First-principles data

Within r2SCAN's bands fitted to HSE06's (with spin-orbit coupling), Al1 As12 Ga3 In8 in I-4, no. 82 (temperature: 300, bands: hse06, carriers: electrons, doping: 19) is found to have an E$_{CBM}$ − E$_{VBM}$ of the bands used (HSE06+SOC) of 0.61 eV.